Simulation summary

When CaOsSi (P4/nmm) is calculated with r2SCAN, the abs(CQ) for Os is 680 MHz and the frequency of the uppermost Os NQR line is 340 MHz. When CoFeNb4 (I422) is calculated with r2SCAN with spin–orbit coupling, the magnetic anisotropy constant K is 0.26 MJ/m³ and the magnetic anisotropy energy (MAE) is 0.076 meV per magnetic atom. When HgCd3Br8 (R-3m) is calculated with r2SCAN+rVV10, the electric field gradient Vzz at Hg is 1.96 ×10²¹ V/m², the quadrupole asymmetry parameter for mercury is 0.00, the abs(CQ) for Hg is 18.3 MHz and the frequency of the uppermost Hg NQR line is 9.17 MHz. We ran r2SCAN with HSE06 band edges on W substituting for Ta in γ-NOTa (Wyckoff 4i, x = 0.19, y = 0, z = 0.8, growth conditions giving the defect its lowest formation energy) and found that its formation energy for EF in the middle of the band gap is 0.07 eV.